Computed values

crystal & space group & system & method & remark & defect formation enthalpy ΔH$_{f}$ [eV] \\
\hline
IrWO$_{5}$ & Amm2 & neutral W$_\text{Ir}$, 28-atom supercell, referenced to the pure elements & DFT-r2SCAN & - & -5.42 \\
Zr$_{2}$S$_{3}$ & P$\bar{3}$1c & neutral S$_\text{i}$, 40-site supercell, μ_S at the S-rich limit & SevenNet-0 (machine-learned potential) & doubtful & 1.08 \\